Calculated properties

Task: estimate the PBEsol result for ordered Sc0.25Ga0.25Al0.5N in Cmmm, no. 65.
Answer: hole mass (harmonic mean over directions) 0.595 m_e, shear modulus (Hill average) 158.8 GPa, Young's modulus (Hill average) 390.3 GPa, Poisson's ratio (Hill average) 0.229 and longitudinal speed of sound in a polycrystal 9.516 km/s

Q: What does r²SCAN give for Mg3Zn3GeS8 in C2/m (remark: doubtful)?
A: The hole mass (harmonic mean over directions) is 0.801 m_e.

Task: estimate the M11-L result for LiCaP in P63/mmc.
Answer: hole mass (harmonic mean over directions) 0.404 m_e

Task: estimate the HSE06 result for CoZn3Te4 in P-42m.
Answer: hole mass (harmonic mean over directions) 0.362 m_e and largest spin moment on one atom 2.596 μB

Q: What does MS2 give for CsRbNa2S2 in P4mm?
A: The hole mass (harmonic mean over directions) is 1.405 m_e.

Task: estimate the PBEsol result for Mg4Zn3O7 in I4/mmm.
Answer: hole mass (harmonic mean over directions) 1.181 m_e, shear modulus (Hill average) 98.11 GPa, Young's modulus (Hill average) 247.3 GPa, elastic constant C11 315.2 GPa and elastic constant C12 79.36 GPa

Q: What does r²SCAN give for LaAg5F8 in I-4m2 (remark: doubtful)?
A: The hole mass (harmonic mean over directions) is 3.990 m_e.

Task: estimate the r²SCAN result for F6HfSr in Fm-3m, no. 225 (remark: doubtful).
Answer: hole mass (harmonic mean over directions) 6.218 m_e